[HSE06 (relaxed in HSE06)] peroxide O-O bond arising from self-trapping of holes (net charge +2) in the amorphous InGaZnO4 network (remark: a learned potential made the glass; not checked against measurements, and a related check on crystals missed): standard deviation over sites at the top of the valence band of the effective correlation energy U = 0.21 eV